Computed values

r²SCAN+rVV10 run on P42/nmc tetragonal HfO2, Gd on 6.25% of cation sites, compensating O vacancies on 1.56% of O sites, unstressed, disorder represented by a single Hf30Gd2O63 quasirandom cell (remark: not checked against measurements; the cell is held, and may deform if free) finished: direction-averaged optical permittivity = 4.73
r²SCAN+rVV10//rev-vdW-DF2 run on *CH3NH2 → *CH2NH2 + *H on TaSi2(10-12) (Si-terminated) (remark: the same calculation in rev-vdW-DF2 missed its lab check) finished: transition-state energy relative to the adsorbed reactant = 1.38 eV, E_a,app (from the gas-phase reactant) = 0.25 eV
HSE06 on r²SCAN+rVV10 geometries run on Pca21-phase ZrO2 in which Ge fills adjacent cation planes normal to a in turn, on 12.5% of the cation sites, mechanically free Zr28Ge4O64 cell, single-domain switching, spacer layers turning polar and polar layers nonpolar (remark: not checked against measurements) finished: ferroelectric switching energy barrier = 28.3 meV per formula unit
r²SCAN run on low-density amorphous structure of InGaZnO4 at 5.24 grams per cubic centimetre, O atom (bonded to 2 Ga and 1 Zn; 2.97 Å from the defect) at an O vacancy (charge +2; the missing O was bonded to 2 Ga and 2 Zn; nearest metals Zn at 1.8 Å, Zn at 2.5 Å, Ga at 2.5 Å, Ga at 2.6 Å and Zn at 3.5 Å) (remark: not checked against measurements; a learned potential made the glass; includes a lasting rearrangement of the glass; without the cell's charged background, about 0.2 eV higher per unit of positive charge; with the core hole its sign may differ) finished: initial-state O 1s core-level shift (CLS) from the mean O binding energy in the defect-free film = 0.19 eV, initial-state contribution to the O 1s binding energy shift, referenced to the same atom with no defect present = -0.20 eV
optB88-vdW//rev-vdW-DF2 run on reaction ZrCp2* → Zr(cyclo[CCHCHCHCH])(Cp)* + H* on Si-terminated ZrSi2(021) (axes c < a < b) (remark: the same calculation in rev-vdW-DF2 missed its lab check) finished: transition-state energy relative to the adsorbed reactant = 0.48 eV
PBEsol run on CuAl2 [I4/mcm], randomly placed Al vacancies, 2.9 per 100 lattice sites, or 4% of the Al sites finished: minimum interatomic distance r_min for Cu-Cu pairs = 2.36 Å, minimum Cu–Al nearest-neighbor distance = 2.48 Å, minimum interatomic distance r_min for Al-Al pairs = 2.65 Å
scalar-relativistic LDA run on an isolated pair of neutral Sr atoms, lowest electronic state found, relative to the separate atoms (remark: not checked against measurements) finished: interaction energy at a separation of 1.3 Å = 67.72 eV, interaction energy at a separation of 1.4 Å = 47.94 eV, interaction energy at a separation of 1.5 Å = 34.35 eV, interaction energy at a separation of 1.6 Å = 24.74 eV, interaction energy at a separation of 1.8 Å = 13.01 eV, interaction energy at a separation of 2 Å = 7.202 eV
HISS run on an O vacancy near the interface of amorphous HfO2 on amorphous InGaZnO4, 3.3 Å into the amorphous HfO2 from interface 2, at a site bonded to 4 Hf, Fermi level at the VBM of amorphous InGaZnO4, against O2 molecules (remark: one site in one model; a lower structure may be missing; not checked against measurements) finished: E_form(q = +2) = -3.33 eV